{"compound": "La4Ni2InB6", "space_group": "R-3m", "method": "DFT (r2SCAN)", "mass that the first step takes up as Cu [%]": 19.6}
{"compound": "Ba3Ta4O12", "space_group": "Im-3m", "method": "DFT (r2SCAN)", "mass that the first step takes up as Cu [%]": 4.5}
{"compound": "Y4HfN5", "space_group": "I4", "method": "DFT (r2SCAN)", "mass that the first step takes up as Cu [%]": 7.0}